First-principles data

* hexagonal CdSe in P63mc, wurtzite, uniaxial tension along [2-1-10], all other stress components relaxed: r2SCAN distance between the Cd-Se neighbours that the load stretches most (at 22.5% tensile strain) 2.820 Å, distance between the Cd-Se neighbours that the load stretches most (at 23.1% tensile strain) 2.822 Å